First-principles data

BaO3 (Aea2), at 7.5 GPa | hybrid DFT (HSE06) | lowest optical phonon at the zone centre (negative if imaginary): -29.68 cm⁻¹
VFeCoIn (#216) | DFT (r2SCAN) (remark: not the ground state; doubtful) | lowest optical phonon at the zone centre (negative if imaginary): 163.6 cm⁻¹
Zn5STe4 (#160) | DFT (r2SCAN) | lowest optical phonon at the zone centre (negative if imaginary): 31.99 cm⁻¹
double perovskite K2LiAlH6, +1.6% biaxial strain in the (001) plane | DFT (PBEsol) | lowest optical phonon at the zone centre (negative if imaginary): 145.4 cm⁻¹ | mean electronic relative permittivity: 3.652 | long-wavelength refractive index (mean over directions): 1.911 | birefringence (extraordinary less ordinary index): -0.017
MgCd2PClI2 (#6), on the lattice of MgCd2AsClI2 | DFT (r2SCAN) | lowest optical phonon at the zone centre (negative if imaginary): 28.84 cm⁻¹ | mean electronic relative permittivity: 4.338 | long-wavelength refractive index (mean over directions): 2.083
Mg2Cd3SSe4 (Imm2) | PET-MAD-S 1.6 (machine-learned potential) | lowest optical phonon at the zone centre (negative if imaginary): 36.49 cm⁻¹
La2BiSb2 (#71) | hybrid DFT (HSE06) | lowest optical phonon at the zone centre (negative if imaginary): 57.61 cm⁻¹
SrCa5O6 (#12), -1% biaxial strain in the (001) plane | DFT (r2SCAN) | lowest optical phonon at the zone centre (negative if imaginary): 156.9 cm⁻¹ | mean electronic relative permittivity: 3.535 | long-wavelength refractive index (mean over directions): 1.880
Ta2VN3 (#190) | DFT (r2SCAN) | lowest optical phonon at the zone centre (negative if imaginary): 152.6 cm⁻¹
MgO (P63mc), on the lattice of ZnO | PET-OMat-S (machine-learned potential) | lowest optical phonon at the zone centre (negative if imaginary): 50.39 cm⁻¹
GaBNP (#156) | DFT (r2SCAN) | lowest optical phonon at the zone centre (negative if imaginary): 169.8 cm⁻¹ | mean lattice thermal conductivity at 300 K: 142.6 W/(m K) | lattice thermal conductivity across the c axis at 300 K: 163.6 W/(m K) | lattice thermal conductivity along the c axis at 300 K: 100.8 W/(m K) | mean lattice thermal conductivity at 300 K with a single isotope of each element: 152.5 W/(m K)
SrMgAg2Si2 (#164) | DFT (PBEsol) | lowest optical phonon at the zone centre (negative if imaginary): 73.36 cm⁻¹ | resistivity from phonons at 300 K (in the basal plane): 16.77 μΩ cm | resistivity from phonons at 300 K (along c): 30.04 μΩ cm | electron-phonon coupling constant λ: 0.392 | electrons' mean free path at 300 K: 8.534 nm